Calculations on hexagonal Ta4TiN5 [#187] with GGA-PBEsol yield a volume of 10.4 Å³/atom.
Calculations on orthorhombic Ti4Si3Pt [#65] with r2SCAN+SOC yield a volume of 14.5 Å³/atom.
With GGA-PBEsol, we obtain for trigonal W2TiSiC4 [#156] (biaxial ε_∥ = +1%, (0001) plane) a volume of 12.2 Å³/atom.
With r2SCAN+rVV10, we obtain for triclinic HfSnPtSe5S [#1] a volume of 24.7 Å³/atom.